Calculated properties

crystal & symmetry & system & theory & remark & result \\
\hline
Si & Fd-3m & B_Si at the extrinsic Frank partial, Burgers vector 1/3⟨111⟩, line along ⟨110⟩, fault plane (111), core structure: 5/7 ring, with every atom fourfold, one defect per 15.4 Å of line & r²SCAN & this method missed its lab check & E_b to the dislocation (E_b > 0 attractive), E_F − E_VBM = 0.16 eV 0.71 eV; E_b to the dislocation (E_b > 0 attractive), E_F − E_VBM = 0.42 eV 0.71 eV \\
GaAs & F-43m & Ni interstitial at the Ga-core 30° Shockley partial dislocation, Burgers vector 1/6⟨112⟩, line along ⟨110⟩, glide plane (111), core structure: glide set, with its core atoms paired along the line, one defect per 16.0 Å of line & HSE06 on r²SCAN geometries & the same calculation in r2SCAN missed its lab check in Si & binding energy to the dislocation in charge state 0 (positive = attractive) 0.55 eV; binding energy to the dislocation in charge state +1 (positive = attractive) 0.61 eV \\
Cu & Fm-3m & Cu-site Hf impurity at the edge dislocation (b = 1/2⟨110⟩), 1/2⟨110⟩(111) slip system, dislocation line along ⟨112⟩, one defect every 8.7 Å along the dislocation & RPBE on PBEsol geometries & the same calculation in r2SCAN missed its lab check & dislocation binding energy E_b (E_b > 0 means attraction) 0.42 eV \\
Ge & Fd-3m & interstitial Cu at the Lomer edge dislocation, Burgers vector 1/2⟨110⟩, line along ⟨110⟩, glide plane (001), core structure: 5/7 ring, one defect per 16.1 Å of line & HSE06 on r²SCAN geometries & the same calculation in r2SCAN missed its lab check in Si; an electronic state is unsure; the crystal between the cell's cores is strongly sheared & E_b to the dislocation (E_b > 0 attractive), E_F − E_VBM = 0.05 eV 0.37 eV; E_b to the dislocation (E_b > 0 attractive), E_F − E_VBM = 0.14 eV 0.37 eV \\
Mo & Im-3m & W on Mo's site at the 1/2⟨111⟩ edge dislocation, Burgers vector 1/2⟨111⟩, line along ⟨112⟩, glide plane (110), one defect per 7.7 Å of line & GGA-PBEsol & the same calculation in r2SCAN missed its lab check in other metals; only the best place tried, as it's hardly bound or is repelled & dislocation binding energy E_b (E_b > 0 means attraction) 0.00 eV \\
Rh & Fm-3m & Cu on Rh's site at the 1/2⟨110⟩ edge dislocation, Burgers vector 1/2⟨110⟩, line along ⟨112⟩, glide plane (111), one defect per 9.3 Å of line & r²SCAN on PBEsol geometries & this method missed its lab check in other metals & dislocation binding energy E_b (E_b > 0 means attraction) 0.34 eV \\
SiC & P63mc & B on C's site at the Si core of the Frank partial of vacancy type, 4H polytype, Burgers vector 1/4[0001], line along ⟨11-20⟩, fault plane (0001), lowest core structure found, one defect per 12.3 Å of line & dielectric-dependent r²SCAN hybrid on r²SCAN geometries & the same calculation in r2SCAN missed its lab check in Si & binding energy to the dislocation in charge state -1 (positive = attractive) 1.21 eV \\
Ru & P6_3/mmc & Ge_Ru at the prismatic ⟨a⟩ edge dislocation, b = 1/3⟨11-20⟩, ξ ∥ [0001], gliding on (1-100), periodic images of the defect 8.5 Å apart along the line & GGA-PBEsol & the same calculation in r2SCAN missed its lab check in other metals & dislocation binding energy E_b (E_b > 0 means attraction) 1.36 eV \\
GaN & P6_3mc & substitutional Mn on the Ga site at a pure-edge threading dislocation (b = a), Burgers vector 1/3⟨11-20⟩, line along [0001], glide plane (1-100), core structure: 5/7 ring, one defect per 10.4 Å of line & r²SCAN & this method missed its lab check in Si & E_bind to the dislocation, positive when bound, E_F at 51% of E_g from the valence band maximum, q_core = +1 and q_bulk = -1 1.46 eV; binding energy to the dislocation in charge state +1 (positive = attractive) 1.66 eV; binding energy to the dislocation in charge state 0 (positive = attractive) 0.93 eV; binding energy to the dislocation in charge state -1 (positive = attractive) 0.89 eV \\
W & Im-3m & vacant W lattice site at the 1/2⟨111⟩ pure edge dislocation, 1/2⟨111⟩(110) slip system, dislocation line along ⟨112⟩, one defect every 7.7 Å along the dislocation & GGA-PBEsol & the same calculation in r2SCAN missed its lab check & dislocation binding energy E_b (E_b > 0 means attraction) 2.30 eV \\
AlN & P63mc & Mg on Al's site at the threading edge (a-type) dislocation, Burgers vector 1/3⟨11-20⟩, line along [0001], glide plane (1-100), core structure: 4 ring, one defect per 10.0 Å of line & r²SCAN & this method missed its lab check in Si; the clean core has a lower form, which was corrected for & binding energy to the dislocation in charge state -1 (positive = attractive) 1.60 eV; binding energy to the dislocation in charge state 0 (positive = attractive) 2.21 eV \\
Al & Fm-3m & Al-site Sb impurity at the edge dislocation (b = 1/2⟨110⟩), 1/2⟨110⟩(111) slip system, dislocation line along ⟨112⟩, one defect every 9.8 Å along the dislocation & RPBE on PBEsol geometries & the same calculation in r2SCAN missed its lab check & dislocation binding energy E_b (E_b > 0 means attraction) 0.56 eV \\